Calculated properties

At the r2SCAN level, an O atom (bonded to 1 Ga and 2 Zn; 3.80 Å from the defect) at interstitial H (charge -1; as H on metal; nearest metals Ga at 1.6 Å, In at 2.3 Å, Zn at 2.7 Å, Ga at 3.0 Å and Ga at 3.0 Å) in low-density amorphous InGaZnO4 (4.75 g/cm³) (remark: not checked against measurements; a learned potential made the glass; usually not the lowest form at this charge; includes a lasting rearrangement of the glass; without the cell's charged background, about 0.2 eV higher per unit of positive charge; with the core hole its sign may differ) shows an initial-state ΔBE(O 1s) vs. the O mean in the defect-free film of -0.59 eV and an O 1s binding energy shift without final-state effects, relative to the same atom in the absence of the defect of 0.10 eV.